First-principles data

Nb3Se3S (space group P63/m) / r²SCAN / mean Bader charge (Nb): 1.28 e / mean Bader charge (Se): -0.85 e / mean Bader charge (S): -1.27 e
La5Y11O24 (space group P1) / r²SCAN / electrons per atom (filled shells, La 5d): 1.2 / band centre from the valence band top (filled shells, La 5d): -1.91 eV / electrons per atom (filled shells, La 4f): 0.2 / band centre from the valence band top (filled shells, La 4f): -1.00 eV / electrons per atom (filled shells, Y 4d): 1.2 / band centre from the valence band top (filled shells, Y 4d): -1.89 eV
ScHf4Ti (space group C2) / r²SCAN / colour CIELAB (L*): 80 / colour CIELAB (a*): -2 / colour CIELAB (b*): 1 / colour CIELAB (C*): 2
SrHgPaCl6 (space group P-31c) / r²SCAN+rVV10 / volume: 36.0 Å³ per atom
Ba2CaAuO6 (space group Fm-3m) / r²SCAN / reflectance (450 nm): 17 % / reflectance (550 nm): 15 % / reflectance (633 nm): 12 % / reflectance (650 nm): 11 %
ScSbSe (space group P4/nmm) / r²SCAN / states at Fermi level with spin-orbit coupling: 0.40 per eV per atom
Sc3Sn2 (space group P4/mbm) / r²SCAN / absorption of a small sphere in water (400 to 700 nm): 18 μm²/μm³ / absorption of a small sphere in water (700 to 1350 nm): 6.7 μm²/μm³
CsSmGeSe4 (space group P212121) / r²SCAN+rVV10 / electrons per atom (filled shells, Cs 5p): 6.0 / band centre from the valence band top (filled shells, Cs 5p): -7.89 eV / electrons per atom (filled shells, Sm 5d): 1.8 / electrons per atom (filled shells, Ge 4s): 1.2 / band centre from the valence band top (filled shells, Ge 4s): -9.36 eV / electrons per atom (filled shells, Ge 4p): 2.3